Simulation summary

crystal  symmetry  system  theory  lowest optical phonon at the zone centre (negative if imaginary) [cm⁻¹]
monoclinic MoFe5  C2/m  on the lattice of MoCr5  PET-OMat-S (machine-learned potential)  154.9
rhombohedral Al5P2As2Bi  R3m  -1.5% biaxial strain in the (0001) plane  PBEsol  30.55